{"formula": "HfZrO4", "sg": "P21", "case": "interstitial Ag, an ordered alloy", "xc": "DFT-HSE06", "remark": "a lower state may be missing; the carriers may be the host's own; less sure for a partly filled d or f shell; the host's gap may be too narrow; the guest may have taken a host atom's site; this method missed its lab check", "transition level above valence band (+1/-1) [eV]": 4.34, "transition level below conduction band (+1/-1) [eV]": 1.39}
{"formula": "ferroelectric orthorhombic hafnium oxide", "case": "Sr-vacancy pair (Sr_Hf–v_O), in its lowest form at each charge", "xc": "DD-r²SCAN", "remark": "not checked against measurements", "transition level above valence band (0/-1) [eV]": 4.68, "pressure coefficient of the transition level's height above the valence band (0/-1) [meV/GPa]": 4, "pressure coefficient of the transition level's depth below the conduction band (0/-1) [meV/GPa]": 8}
{"formula": "cassiterite (tin dioxide)", "case": "rhenium-for-tin substitution, most stable configuration of each charge state", "xc": "DD-r²SCAN", "remark": "not checked against measurements", "transition level above valence band (+1/0) [eV]": 2.91, "pressure coefficient of the transition level's height above the valence band (+1/0) [meV/GPa]": 15, "pressure coefficient of the transition level's depth below the conduction band (+1/0) [meV/GPa]": 39}
{"formula": "wurtzite gallium nitride", "case": "Li-Si pair (Li_Ga–Si_Ga), in its lowest form at each charge", "xc": "DFT-HSE06", "remark": "not checked against measurements", "transition level above valence band (0/-1) [eV]": 0.83, "pressure coefficient of the transition level's height above the valence band (0/-1) [meV/GPa]": -10, "pressure coefficient of the transition level's depth below the conduction band (0/-1) [meV/GPa]": 48}
{"formula": "β-Ga2O3", "sg": "C2/m", "case": "K on Ga's site, on the Ga site with 4 O neighbours at a mean 1.84 Å, net spin 4 μB at charge +2 and 3 μB at charge +1, in a metastable form at charge +1", "xc": "DFT-r2SCAN", "remark": "the same atoms are lower as another defect; the spin is unsure; one charge would lose its carrier to a band; this method missed its lab check", "transition level above valence band (+2/+1) [eV]": -0.35, "transition level below conduction band (+2/+1) [eV]": 3.37}
{"formula": "zinc-blende gallium arsenide", "case": "Cl substituting for As (Cl_As), net spin 0 μB at charge +2 and 1 μB at charge +1", "xc": "DFT-r2SCAN", "remark": "one charge is never the lowest (negative U); one charge would lose its carrier to a band; this method missed its lab check", "transition level above valence band (+2/+1) [eV]": 1.00, "transition level below conduction band (+2/+1) [eV]": -0.05}
{"formula": "4H-silicon carbide", "case": "Ge-vacancy pair (Ge_Si–v_Si), on the hexagonal site of Si and the hexagonal site of Si, net spin 2 μB at charge 0 and 3 μB at charge -1, in a metastable form at charge 0", "xc": "HISS", "remark": "the same atoms are lower as another defect; may be a broken-symmetry spin state; the pair isn't bound at some charges; this method missed its lab check", "transition level above valence band (0/-1) [eV]": 1.75, "transition level below conduction band (0/-1) [eV]": 1.93}
{"formula": "Ga3AlP4", "sg": "P-43m", "case": "Nb on Ga's site, an ordered alloy", "xc": "r²SCAN with HSE06 band edges", "remark": "less sure for a partly filled d or f shell", "transition level above valence band (+1/0) [eV]": 0.75, "transition level below conduction band (+1/0) [eV]": 1.54}